Al4CuCoIr2 [#21]
functional: r2SCAN
near-Fermi-level density of states (DOS, window half-width ≈ 0.2 eV): 0.279 states/eV per atom
spin polarization ratio near the Fermi energy: -77.88 %
largest on-site spin moment: 1.584 Bohr magnetons

ordered ZnSe0.6Te0.4 [#12], on the lattice of Sn5Se3Te2
functional: HSE06
calculated E_gap: 1.27 eV

PuCs2Br3Cl3 [#1]
functional: r2SCAN
magnetic moment: 0.44 μB/atom

Pb2SSe [C2/m], -1% biaxial strain in the (001) plane
functional: r2SCAN
unit-cell parameter a: 14.11 Å
lattice parameter b: 4.253 Å
c-axis length: 7.504 Å
volumetric mass density: 7.880 g/cm³
mean nearest-neighbour distance: 3.003 Å
d_min(S–first shell): 2.979 Å